Calculated properties

Calculations on the reaction O-H* + Ru(EtCp)2 → O-Ru(EtCp)* + EtCpH (Ru(EtCp)2 = bis(ethylcyclopentadienyl)ruthenium) at a full inhibitor layer of trimethoxy(propyl)silane (bound by Si(nPr)(OMe)3 + H* → SiC5H13O2* + CH4O; 2.8 per nm²), less one molecule per cell, on a-SiO2 with a surface OH coverage of 4.1 per nm² (1.45 nm² periodic slab, gas held at 10 Pa) with transition-state theory on optB88-vdW//r²SCAN+rVV10 (remark: not checked against measurements; one patch of a glass that a learned potential made; the slab has a lower form; with estimated vibrations) yield a kB T² d ln k/dT for the reaction from the adsorbed state at 250 °C of 2.19 eV, a log10(k/s⁻¹) from the adsorbed state at 250 °C of -10.0, a log10(k_rev/s⁻¹) at 250 °C of 5.2, an activation energy from the local Arrhenius slope for gaseous product desorption at 250 °C of 1.40 eV, a log10 k_des (k_des in s⁻¹) for the gaseous product at 250 °C of 4.2 and a log10 of the reaction probability per surface collision at 250 °C of -19.7.